DFT results

HfO2 (Pca21), interstitial N by DD-RSH-CAM (remark: a lower state may be missing; a further charge may be stable; this method missed its lab check) -> highest stable charge 3 e, lowest stable charge -3 e
bare Ru(0001) surface, reaction F* + SiF3* → SiF4 (ligand's removal by a reducing agent's fragment; following SiF4 → SiF3* + F*; the grafted Si is bonded to three Ru of the surface), lateral cell area of 1.01 nm² by rev-vdW-DF2//r2SCAN+rVV10 (remark: not checked against measurements; a higher saddle may lie on the way) -> overall barrier (largest rise from any state to a later one, desorption included) 0.28 eV
the gas-phase reaction Ru(acac)2 + H2O → Ru(OH)(acac) + Hacac, acac: acetylacetonato by ωB97M(2)//PBE0-D3(BJ) (remark: not checked against measurements; a ground state's spin is unsure; a structure keeps a stray imaginary mode) -> reaction enthalpy at 298 K 170.0 kJ/mol
[Hf(C6H4O2)(OH)4]²⁻(aq), octahedral, singlet, ligand bound by 2 phenolic O; ligand, in any protonation state: catecholate by B3LYP-D4/C-PCM with no outer waters -> bond length from Hf to the ligand's phenolic O 2.166 Å, shortest bond length from Hf to hydroxide 2.078 Å, longest bond length from Hf to hydroxide 2.108 Å